Computed values

crystal & space group & case & method & remark & result \\
\hline
CoRu$_3$Ni$_3$ & Imm2 & - & DFT-PBEsol & - & cell volume per atom 11.8 Å³/atom \\
Mg$_3$Pt$_3$Al$_2$ & P6$_3$/mcm & neutral antisite magnesium on the platinum sublattice ($\mathrm{Mg_{Pt}}$), 32-atom supercell, elemental reference states & BEEF-vdW & - & ΔE$_f$ 1.89 eV \\
ZnVO3 & P-1 & (001) surface, 10.0 Å film & MS1 & - & electron affinity 4.17 eV \\
Pd6SnTe2 & P-62m & (10-10) surface, 19.3 Å film & SevenNet-l3i5 (machine-learned potential) & - & surface energy σ 0.61 J/m^2 \\
ordered Mg$_{0.5}$Hg$_{0.5}$S (010) & Cm & film thickness 3.8 Å & DFT-HSE06 & - & computed electronic band gap 3.09 eV \\
SrCu$_2$O$_4$ & I4$_1$/a & selenium substitutional on oxygen ($\mathrm{Se_{O}}$), 1-in-16 replacement & DFT-PBEsol & - & energy of substitution 2.64 eV \\
BaAgSn (100) & P4/nmm & film thickness 7.3 Å & BEEF-vdW & doubtful: it includes the strain energy of another functional's geometry & surface energy σ 0.57 J/m^2 \\
Sr2MnGe2O7 & P-421m & neutral Ge-on-Sr antisite, 48-atom cell & AM05 & - & total magnetic moment per cell 20 μ_B; largest local spin magnetic moment μ$_{spin}$ 4.455 μ_B \\
MoRu$_6$Al$_5$ & Immm & - & DFT-PBEsol & - & cell volume per atom 13.4 Å³/atom \\
Fe2P2O7 & C2/m & (010) surface, 4.0 Å film & r2SCAN+rVV10 & - & electron affinity 3.76 eV \\
LaIrGeN & - & (100) film, about 10 Å thick (on the ordered crystal's own axes), with Co for the outermost Ir & DFT-r2SCAN & - & net magnetization 0.09 Bohr magnetons per atom \\
BaYZn$_2$Ge$_2$ & P$\bar{3}$m1 & - & PET-OMat-S (machine-learned potential) & - & lowest zone-center optical phonon frequency (negative if imaginary) 50.78 cm^-1 \\